amorphous Ga2O3, O atom (neighbours Ga at 1.92 Å (which has 4 O), Ga at 2.00 Å (4 O), Ga at 2.01 Å (5 O), Ga at 2.34 Å (5 O); 2.07 Å from the defect) at an O vacancy (charge +2; the missing O was bonded to 3 Ga; nearest metals Ga at 1.7 Å, Ga at 2.1 Å, Ga at 2.8 Å, Ga at 3.1 Å and Ga at 3.6 Å), 1 eV broadening, energy scale calibrated to ZnO's measured peak / r²SCAN with a full core hole (remark: such values missed their lab check; a learned potential made the glass; includes a lasting rearrangement of the glass) / onset energy of the oxygen K-edge NEXAFS spectrum at the 0.25 Mb level: 532.53 eV / spectral centroid Ec of the oxygen K-edge absorption in the range 528 to 548 eV: 538.31 eV / O K-edge NEXAFS peak position (1st of 2): 533.8 eV / E_peak (O K-edge XAS, 2nd of 2 peaks): 538.3 eV
quartz (silicon(IV) oxide) (P3_221), S–Na defect pair (S_O–Na_i), charge 0, spin 1/2, about C1 symmetry, nucleus: O with 2 Si at 1.59 to 1.70 Å and 1 Na at 2.17 Å, 1.7 Å from the atom with the most spin / DD-PBE0 on HSE06 geometries / isotropic part of the ¹⁷O hyperfine tensor: -27.5 MHz / uniaxial hyperfine constant b of the oxygen-17 nucleus (A∥ = a + 2b): -2.21 MHz / nuclear quadrupole coupling constant of ¹⁷O: -5.85 MHz / ∫(ρ↑ − ρ↓) dV over the atom's Voronoi cell: 0.017 electrons